First-principles data

r²SCAN gives Bi on Si's site next to In on Si's site in diamond cubic Si in Fd-3m (in its lowest form at each charge) an algebraically smallest eigenvalue of P_ij, the elastic dipole tensor, in the 0 charge state (positive if the crystal expands) of 14.8 eV, a second-largest principal component of the elastic dipole tensor for charge state 0 (positive if the defect expands the lattice) of 16.3 eV and a largest principal value of the elastic dipole tensor in charge state 0 (positive for lattice expansion) of 16.3 eV.